Computed values

GeO4V (Cmmm)
functional: r²SCAN
calculated E_gap: 0.76 eV

stannite CoCu2GeS4
functional: HSE06
calculated E_gap: 1.89 eV

O5Pb2Zr (P21/c)
functional: r²SCAN+rVV10
calculated E_gap: 1.29 eV

Cr2ScZn (P4/mmm)
functional: r²SCAN
calculated E_gap: 0.00 eV

Ra2Sb2Te3 (R-3m)
functional: HSE06 with spin-orbit coupling
calculated E_gap: 0.53 eV

Ge3N4 (P-43m)
functional: HSE06
calculated E_gap: 3.16 eV

N2NaNb (R-3m)
functional: HSE06
calculated E_gap: 1.91 eV

Bi2Mg3 (R-3)
functional: HSE06
calculated E_gap: 0.65 eV
experimental value: Bi2Mg3 (amorphous): band gap 0.15 eV (film)